Hf5W3Si6Ge2 (Pmm2), +2.4% uniaxial strain along [010] | DFT (PBEsol) | longest Ge–neighbour distance in the first coordination sphere 3.165 angstrom | average transverse strain -1.101 %
AlIr4Zr (F-43m) | SevenNet-l3i5 (machine-learned potential) (remark: without LO-TO splitting) | highest optical phonon frequency at Γ 248 cm^-1
MgSnO2 (P2_1/m), -1.5% biaxial strain in the (001) plane | PBE0@PBE | calculated minimum vertical band gap 3.746 eV
Bi2NbO6 (Pbca), at 20 GPa | r²SCAN+D3(BJ)-ATM+SOC | DOS within ~0.4 eV of E_F 0.331 states/eV per atom
Zr2YNaO6 (Fm-3m) | optB88-vdW (remark: doubtful: it includes the strain energy of another functional's geometry) | energy difference ΔE with respect to the Amm2 phase 179.4 meV atom⁻¹
LiBC (P6_3/mmc) | MACE-MPA-0 (machine-learned potential) | atomic volume 8 Å^3/atom
C11b AlCr2 (I4/mmm) | rVV10 | calculated energy gap 0.0 eV
Zr3Se2Te4 (P3m1) | PBE+D3(BJ) | ρ 6.422 g cm⁻³ | average distance from each atom to its closest neighbor 2.797 angstrom | lattice constant a 3.824 angstrom | lattice parameter c 19.23 angstrom | ⟨d⟩ from the Zr site to its 6 NNs 2.822 angstrom
MgSrTe2 (P4/mmm) | r2SCAN meta-GGA | atomic volume 33 Å^3/atom
TaNb2VC4 (R3m) | DFT-LDA | DOS within ~0.2 eV of E_F 0.405 states/eV per atom
ordered GaSe0.25S0.75 (P3m1) | PBE+D3 | calculated energy gap 1.3 eV
Mg4S2SeTe (P3m1) | r2SCAN meta-GGA | m_h* (harmonic average over directions) 0.513 m_0
CaCu2O2 (I41/amd), on the lattice of SrCu2O2 | DFT (PBE) (remark: without LO-TO splitting) | highest optical phonon frequency at Γ 522 cm^-1
Sn4InCuAu2 (Pmn2_1) | rSCAN | DOS within ~0.4 eV of E_F 0.373 states/eV per atom
NiPSe3 (R3), +0.75% biaxial strain in the (0001) plane | DFT-LDA | largest local magnetic moment (spin contribution) 0.923 μB
ordered Ga0.5Al0.5N (P3m1), +1% uniaxial strain along [11-20] | HSE06 hybrid DFT | calculated energy gap 4.2 eV